Relaxed structures from a DFT study of N on O's site near the interface of amorphous HfO2 on amorphous InGa3Zn2O8

They can include metastable forms and reference structures, such as a clean host or a free molecule. Learned potentials proposed many of the starting structures, and made any amorphous part.

A periodic cell (Ga60Hf80In20NO319Zn40, charge +3), relaxed in HSE06:
520
Lattice="11 11 0 -11 11 0 0 0 25.96" pbc="T T T"
Ga 0.811 4.852 0.234
Ga 0.842 15.877 0.184
O 0.612 1.343 0.387
O 0.613 12.354 0.374
Ga 1.799 9.346 0.563
Ga -9.201 9.361 0.559
O 4.495 5.75 0.687
O -6.718 10.992 0.655
O 4.274 10.995 0.665
O 4.496 16.773 0.697
O 0.556 8.015 0.809
O 0.568 19.016 0.769
O -7.553 8.477 0.896
O 3.454 8.46 0.894
O -0.752 16.855 0.931
O -0.765 5.84 0.98
Zn -6.252 12.885 1.021
Zn 4.74 12.907 1.002
In -1.294 2.439 1.11
In -1.265 13.446 1.107
O -3.334 9.982 1.322
O 7.682 9.964 1.307
O 1.815 5.51 1.691
O -3.84 5.866 1.727
Zn -3.734 11.863 1.729
Zn 7.256 11.852 1.714
O 1.811 16.504 1.674
O -3.831 16.866 1.702
Zn -3.943 7.975 1.797
Zn 7.068 7.975 1.794
In -1.254 9.835 1.853
In 9.752 9.831 1.85
O -10.014 10.354 1.931
O 1.002 10.36 1.929
Ga -6.519 9.778 2.096
Ga 4.487 9.774 2.096
Ga -9.626 12.293 2.144
Ga 1.383 12.286 2.13
Zn -5.254 15.56 2.146
Zn 5.722 15.568 2.137
O -7.872 13.023 2.187
O 3.128 13.028 2.179
O -4.783 13.603 2.158
O 6.205 13.607 2.151
Ga 0.501 6.775 2.291
O -1.98 7.809 2.324
Ga 0.49 17.774 2.256
O -1.963 18.801 2.329
O 0.57 3.035 2.394
In 3.458 6.771 2.446
O 0.567 14.017 2.394
In 3.448 17.769 2.437
Ga -2.12 5.595 2.54
O -1.679 11.873 2.482
O 9.315 11.864 2.48
O -2.129 14.721 2.542
Ga -2.115 16.601 2.525
O -2.134 3.716 2.556
Zn 2.614 3.84 2.709
Zn 2.605 14.842 2.699
O -5.803 8.079 2.858
O 5.21 8.075 2.857
O -5.262 11.047 3
O 5.758 11.042 2.991
O 1.713 7.861 3.147
O 1.697 18.855 3.128
O 4.229 4.916 3.353
O -7.701 10.172 3.449
O 4.213 15.915 3.354
O 3.316 10.176 3.454
O -0.422 16.783 3.536
O -0.421 5.79 3.564
Zn 7.552 13.834 3.648
Ga -9.522 9.652 3.726
Ga 1.49 9.662 3.726
Zn -6.982 12.001 3.714
Zn 4.038 12.01 3.697
Zn -3.428 13.834 3.652
Ga 0.165 4.071 3.902
Ga 0.16 15.066 3.889
O -0.719 9.641 3.982
O -0.723 20.643 3.99
O -9.849 11.747 4.068
O 1.156 11.741 4.068
O -2.83 6.058 4.289
O -2.835 17.052 4.275
In -1.965 7.956 4.487
Ga -4.281 10.637 4.475
Ga 6.735 10.635 4.471
In -0.926 11.788 4.506
In 10.071 11.789 4.513
In -1.957 18.946 4.488
O 1.901 4.285 4.566
O 1.89 15.273 4.566
Ga -5.574 7.862 4.707
Ga 5.444 7.859 4.713
O -3.922 8.873 4.669
O 7.09 8.87 4.66
O 3.487 6.902 4.856
O -2.999 11.958 4.939
O 8.007 11.96 4.94
O 3.459 17.895 4.869
O -0.76 2.949 5.026
O -0.763 13.957 5.028
O -4.415 14.569 5.081
O 6.581 14.572 5.084
Ga 3.468 5.061 5.162
Ga 3.458 16.052 5.156
O -7.333 12.955 5.283
O 3.683 12.952 5.273
Ga -3.788 5.188 5.549
Ga -3.785 16.188 5.543
O 1.626 9.303 5.583
O 1.6 20.296 5.579
O -5.117 6.423 5.71
O 5.896 6.427 5.727
O -5.144 11.212 5.992
O 5.876 11.203 5.99
In -9.107 12.227 6.018
In 1.916 12.21 6.005
Ga 2.775 8.023 6.106
Ga 2.747 19.018 6.117
Zn -5.951 13.905 6.168
Zn 5.067 13.886 6.176
O -6.44 8.68 6.332
O -1.271 7.881 6.44
O 4.585 8.667 6.351
O -1.276 18.878 6.442
O -0.197 11.281 6.526
O -0.202 0.315 6.553
Zn 0.029 9.278 6.682
Zn -0.004 20.306 6.67
Ga -0.564 3.367 6.796
O 4.074 4.537 6.844
Ga -3.585 12.098 6.763
Ga 7.445 12.071 6.774
Ga -0.547 14.392 6.793
O 4.066 15.513 6.83
Ga 4.764 10.344 7.132
Ga -6.278 10.355 7.125
O -0.447 5.119 7.247
O 1.047 2.627 7.31
O -3.041 5.158 7.26
O 1.026 13.57 7.319
O -0.467 16.125 7.301
O -3.063 16.181 7.263
Zn -5.347 7.226 7.405
Zn 5.671 7.199 7.44
O -7.986 10.998 7.385
O 3.059 10.996 7.381
O -1.93 13.325 7.537
O -1.915 2.295 7.571
Ga -1.848 6.571 7.592
O -4.705 13.32 7.572
O 6.317 13.291 7.577
Ga -1.892 17.61 7.623
O 2.092 7.366 7.677
O 2.039 18.415 7.699
O 8.303 10.725 7.786
O -2.71 10.773 7.797
Ga -1.082 11.667 8.113
Zn 0.967 5.835 8.213
O -3.589 7.618 8.209
O 7.413 7.62 8.246
Ga 9.908 11.606 8.202
Zn 0.925 16.888 8.261
O 0.492 9.723 8.634
O -5.232 10.367 8.625
O 5.787 10.364 8.646
In -3.304 3.577 8.665
In -3.321 14.61 8.655
O 0.378 20.807 8.657
Ga 4.207 4.645 8.788
Ga -3.523 9.381 8.828
Ga 4.234 15.657 8.757
O -6.446 6.639 8.882
O 4.582 6.626 8.944
Ga 7.45 9.381 8.873
Ga -8.822 10.327 8.889
Ga 2.244 10.313 8.885
Zn 1.75 2.639 9.02
Zn 1.837 13.602 8.989
O -0.758 6.835 9.182
Zn -5.545 12.528 9.193
Zn 5.471 12.517 9.21
O -7.239 13.856 9.158
O 3.807 13.863 9.165
O -0.808 17.889 9.21
Ga 2.869 7.36 9.416
Ga 2.852 18.382 9.432
O -7.544 9.163 9.521
O 2.394 5.42 9.566
O 3.48 9.14 9.574
O -4.983 15.583 9.627
O 6.042 15.621 9.553
O 2.382 16.461 9.579
O -0.994 11.986 9.928
Ga -0.202 8.613 9.964
O 2.017 11.745 9.967
O -9.067 11.763 9.966
O 9.89 11.977 10.028
O -3.806 13.027 10.046
Ga -0.292 19.673 10.001
O -1.968 9.245 10.06
O 8.935 9.298 10.137
O 7.177 13.049 10.095
In -4.652 6.624 10.161
In 6.322 6.588 10.266
O -2.096 4.127 10.445
O -2.159 15.168 10.438
O -4.525 8.815 10.459
O 6.419 8.77 10.524
O 1.384 7.738 10.604
Ga -6.117 9.865 10.59
O 1.336 18.852 10.596
Ga -1.403 5.834 10.655
Ga 4.872 9.849 10.686
O 1.188 14.11 10.733
Ga -1.434 16.865 10.684
O 1.133 3.149 10.772
O -6.194 11.692 10.793
O 4.848 11.672 10.825
Ga -2.591 11.931 10.837
Ga 8.305 11.933 11.02
Zn -10.533 11.415 11.12
Zn 0.527 11.394 11.084
O -2.82 6.813 11.153
In -7.716 13.021 11.181
In 3.329 12.978 11.237
O -2.839 17.839 11.217
Ga 1.888 15.792 11.349
Ga 1.86 4.814 11.376
Zn -3.771 14.44 11.543
Zn 7.238 14.486 11.542
Ga -2.966 8.735 11.608
O 0.025 16.281 11.625
O 3.529 4.029 11.724
O 0.018 5.338 11.701
Ga 7.963 8.776 11.704
O 3.56 15.009 11.696
O -5.883 6.657 11.838
O 0.213 9.562 11.833
O 0.048 20.598 11.876
In -0.731 3.161 12.034
O -3.113 10.649 12.033
In -0.635 14.145 11.954
O 5.272 6.463 12.065
O 7.725 10.663 12.215
O -6.54 9.33 12.297
O 4.49 9.268 12.383
O -2.505 13.093 12.352
Ga 1.207 7.991 12.495
O 8.317 13.097 12.516
Ga 4.732 16.066 12.535
Ga 1.095 19.049 12.484
Ga 4.768 4.873 12.687
O -0.099 1.269 12.776
O 0.014 12.241 12.763
O 2.133 17.33 12.806
O 2.164 6.285 12.876
O -8.229 12.105 12.935
O 2.831 11.948 12.979
O 6.245 15.134 12.972
Zn -5.305 8.071 13.105
O -4.879 14.652 13.097
Zn 5.713 8.01 13.224
O -3.391 8.284 13.319
O 1.293 14.695 13.306
O -0.48 18.319 13.276
O 1.215 3.677 13.414
O -0.364 7.419 13.415
O 7.618 8.255 13.425
Zn 10.241 10.441 13.429
Zn -0.402 10.338 13.474
Zn -7.019 10.694 13.462
Zn 3.488 10.202 13.627
O -1.264 15.203 13.737
O -1.348 4.258 13.784
Hf -3.284 11.744 13.786
Hf 0.298 16.515 13.809
Hf 0.261 5.513 13.882
Hf 1.393 1.858 14.138
O 2.137 8.576 14.109
Hf 7.345 11.832 14.067
Hf 1.498 12.912 14.095
O 1.881 19.501 14.163
N -5.368 11.674 14.295
O 4.32 16.265 14.385
Zn -2.066 7.496 14.497
Zn -2.111 18.301 14.48
O 4.387 5.083 14.557
O -1.912 10.606 14.646
O 5.634 13.042 14.678
Hf 3.155 17.954 14.689
Hf 3.209 6.852 14.756
O 8.846 10.696 14.755
O -6.062 7.953 14.916
O 4.939 7.879 15.005
Hf 5.789 15.048 15.021
O -4.664 10.707 15.105
O -10.539 10.923 15.053
O 0.631 10.921 15.144
O -5.746 12.752 15.149
O -2.616 13.089 15.229
Hf -5.194 14.8 15.165
O -7.723 10.389 15.262
O 6.075 10.633 15.27
O 1.662 5.661 15.413
O 8.309 13.154 15.351
O -3.605 15.95 15.372
O 1.676 16.675 15.358
O 3.371 10.528 15.547
O -3.646 5.091 15.606
O -0.906 5.954 15.622
O 0.129 13.378 15.619
O 2.881 13.375 15.555
O -0.902 16.921 15.565
O 0.04 2.374 15.694
Hf -1.677 14.945 15.731
Hf -1.82 4.057 15.793
O -8.339 13.103 15.755
Hf -9.445 9.526 15.991
O -3.015 7.992 16.125
Hf -1.096 11.84 16.076
Hf 9.795 11.882 16.134
Hf 4.551 12.04 16.102
Hf 1.637 9.46 16.169
O -3.171 18.637 16.23
Hf -4.87 8.792 16.374
Hf 6.09 8.924 16.451
O 2.725 7.66 16.646
Hf -6.998 11.61 16.637
O 2.66 18.719 16.617
O -0.006 8.171 16.745
O -0.052 19.153 16.665
O 5.409 14.923 17.007
Hf 0.685 17.254 17.039
O -0.103 4.182 17.141
Hf 0.649 6.257 17.095
O -0.003 15.172 17.09
Hf 1.619 3.026 17.236
Hf 1.783 14.035 17.171
O -5.327 15.132 17.235
Hf -3.881 16.926 17.28
O -5.503 7.219 17.532
O -1.02 10.439 17.522
O 10.132 10.427 17.537
O 5.482 7.152 17.584
O -6.272 9.722 17.592
O -8.71 10.672 17.589
O 5.868 12.181 17.62
O -2.498 15.423 17.559
O -2.585 4.268 17.702
O -5.26 12.112 17.692
Hf -1.84 19.545 17.741
Hf -4.14 5.586 17.798
Hf -1.917 8.537 17.78
O 7.498 9.736 17.791
O -1.537 12.929 17.816
O -1.611 1.844 17.929
O 2.136 10.161 17.892
O 3.443 12.95 17.941
O 4.94 9.639 17.989
O -3.654 9.675 17.976
O 2.183 15.872 18.013
O 2.126 4.852 18.058
O -7.624 13.086 18.132
Hf -7.324 8.035 18.414
Hf 3.702 8.003 18.5
O 0.954 12.759 18.495
O 0.854 1.864 18.655
O -2.788 6.862 18.657
Hf -5.755 13.786 18.744
O -2.756 17.897 18.655
Hf 5.244 13.851 18.807
Hf -1.037 3.665 18.945
O -0.283 5.819 18.932
Hf -1.011 14.722 18.875
O -0.265 16.828 18.888
O 1.666 7.531 19.026
O 1.644 18.59 18.973
Hf 6.376 10.952 19.229
Hf -0.902 11.53 19.219
Hf -4.518 11.011 19.319
Hf 2.645 11.525 19.334
Hf 10.042 11.477 19.273
O 6.033 15.77 19.402
Hf -8.399 11.584 19.478
O -0.9 19.473 19.527
O -0.894 8.464 19.564
O 3.814 17.458 19.657
O 3.839 6.383 19.771
O 6.875 13.088 19.808
O -4.071 13.174 19.752
Hf 1.699 5.65 19.943
Hf 1.737 16.657 19.904
O -7.749 9.497 19.973
O 4.594 11.927 19.992
O 3.229 9.421 20.102
O 8.329 10.794 20.09
O -2.608 10.877 20.145
O -6.4 11.993 20.075
O -2.317 15.577 20.131
O -10.21 10.79 20.157
O 0.744 10.823 20.174
O -2.237 4.56 20.26
O 0.667 14.943 20.279
O 0.609 3.972 20.364
O -1.188 13.17 20.447
O -6.407 14.63 20.448
Hf -1.586 17.512 20.412
O -1.219 2.108 20.532
Hf -1.573 6.526 20.452
Hf 0.932 8.802 20.54
O 4.183 14.455 20.45
Hf 0.907 19.775 20.541
O -4.856 9.811 20.947
O 6.122 9.783 20.964
O 2.311 12.681 21.115
O -8.652 12.839 21.134
Hf 4.713 16.334 21.187
O 0.365 6.846 21.291
O -2.97 7.723 21.309
Hf -3.398 14.288 21.332
Hf 7.564 14.26 21.312
O 0.367 17.822 21.258
O -2.95 18.717 21.304
Hf 4.545 5.424 21.479
Hf 0.479 2.393 21.594
Hf 0.509 13.355 21.55
O 2.615 16.612 21.722
O 2.502 5.538 21.811
Hf -2.85 9.65 21.837
Hf 8.088 9.656 21.813
O -4.425 15.986 21.808
Hf -6.649 9.075 21.856
Hf 4.325 9.116 21.883
O -0.733 20.525 21.911
O -4.401 4.928 21.976
O -5.727 7.226 21.982
O -0.722 9.506 21.967
Hf -6.771 13.044 22.033
Hf 4.164 13.051 22.022
O 5.257 7.257 22.079
O 2.292 19.449 22.089
O 2.251 8.448 22.17
O -1.924 16.651 22.381
O -1.896 5.733 22.456
O -6.836 11.008 22.507
O 4.163 11.009 22.532
O -4.777 13.191 22.518
O 6.181 13.17 22.519
Hf -3.777 6.696 22.936
O 4.201 15.01 22.905
Hf -3.763 17.694 22.919
O -2.362 2.872 22.982
O -2.327 13.853 22.969
O -6.832 14.977 22.973
Hf 1.55 6.8 23.129
O 0.434 14.529 23.13
Hf 1.619 17.778 23.073
O 0.428 0.965 23.227
O 0.406 3.527 23.185
O 0.406 11.976 23.231
O -3.75 8.717 23.5
O 7.248 8.696 23.499
O -2.317 10.778 23.521
O 8.668 10.773 23.489
Hf -0.347 21.18 23.744
Hf -0.33 10.185 23.789
Hf -1.427 4.45 23.943
Hf -1.394 15.447 23.915
O 0.301 19.225 23.925
O 0.264 8.218 23.996
O -6.713 8.957 23.977
O 4.262 8.974 24.025
O -7.857 12.729 24.044
O 3.127 12.744 24.03
O -5.223 5.996 24.443
O 5.794 5.967 24.421
O 3.104 6.381 24.366
Hf -3.913 13.217 24.448
Hf 7.063 13.22 24.43
O 3.092 17.403 24.381
O 0.299 16.818 24.496
O 0.275 5.816 24.565
Hf -7.103 10.883 24.568
Hf 3.889 10.898 24.581
Hf 1.237 2.21 24.691
O -2.514 6.501 24.72
O -4.943 11.325 24.67
O 6.049 11.314 24.677
Hf 1.232 13.227 24.669
O -2.474 17.487 24.658
Hf 4.117 15.515 24.799
Hf 4.099 4.497 24.895
O -9.09 10.291 24.955
O 1.889 10.29 24.962
O -3.024 3.928 25.125
O -3.009 14.939 25.086
Hf -3.515 9.983 25.166
Hf 7.487 9.979 25.154
Hf -6.374 7.487 25.347
Hf 4.635 7.484 25.326
O -5.609 14.009 25.428
O 5.372 14.017 25.406
Hf -0.813 18.387 25.386
O 2.287 3.839 25.513
Hf -0.853 7.379 25.45
O -1.408 9.433 25.55
O -0.357 14.522 25.533
O 2.299 14.864 25.457
O -1.4 20.421 25.505
O -0.372 3.506 25.555
Zn -3.854 5.508 25.824
Zn -3.822 16.522 25.799
O 6.309 8.367 25.945
O -2.805 12.293 25.895
O 8.179 12.276 25.883
O -4.707 8.391 25.954
